First-principles data

H5NCl2 (Imm2) | rVV10 | lowest optical phonon at the zone centre (negative if imaginary): 89.51 cm⁻¹
tetragonal TiTaNb2N4 (P4mm, #99) | PET-OMat-S (machine-learned potential) | lowest optical phonon at the zone centre (negative if imaginary): 80.85 cm⁻¹
tetragonal WCrN (P4/nmm, #129) | HSE06 | volume: 10 Å³ per atom
double perovskite strontium aluminum niobate | HSE06 | volume: 12 Å³ per atom